{"compound": "GaAl₆N₇", "space_group": "Imm2", "method": "optPBE-vdW", "heat of formation [eV atom⁻¹]": -1.43}